According to DFT (r2SCAN), the non-dissociated 60° dislocation in zinc selenide (No. 216) (Burgers vector 1/2⟨110⟩, line along ⟨110⟩, glide plane (111), lowest core structure found, dipole array with cores 19 Å apart) (remark: not checked against measurements) has a minimum relative change in atomic Voronoi volume at the Se core, relative to bulk of -3.3 % and a max. ΔV/V$_{bulk}$ of the atomic Voronoi cells at the Se core of 9.3 %.